Calculated properties

CoAg₂Cu₂ (R3m); GGA-PBE; average DOS within approximately ±0.2 eV of the Fermi level 0.578 states/eV per atom; degree of spin polarisation around EF -51.12 %; largest single-site spin moment (m_max) 1.679 μ_B
6H-GeC, initial space group P63mc, form 2; PBE0@PBE; calculated Eg^dir 5.157 eV
SrSe (Fm3̄m), cell parameters taken from CaSe; PW91; calculated Eg^dir 2.425 eV; vs experimental value: unstrained SrSe (NaCl structure, Fm-3m): smallest direct gap 4.47 eV (2 K, at X)
NbWCP (Pmma); GGA-PBEsol; E_form -0.22 eV/atom
Al4AsP3 (P-43m), +0.75% biaxial strain in the (111) plane; GW (G0W0 from PBE); calculated band-gap energy 1.87 eV
ordered In₀.₂Al₀.₈N (R3m); GGA-PBE; crystal density 4.171 g/cm^3; mean distance to the closest neighbouring atom 1.917 angstrom; unit-cell parameter a 3.195 angstrom; cell parameter along the c axis 39.56 angstrom; mean distance between the aluminum site and the 4 closest atoms 1.931 angstrom
ordered AlP₀.₈As₀.₂ (Cm); PET-OMAD-S (machine-learned potential); lowest optical-branch frequency at the BZ center (negative for an imaginary mode) 89.00 1/cm
ordered Ge₀.₃Si₀.₇ (Imm2), +0.8% biaxial strain parallel to (001); GGA-PBEsol (remark: doubtful: the gap is so narrow that the bands may be inverted); electron effective mass 0.23 m_0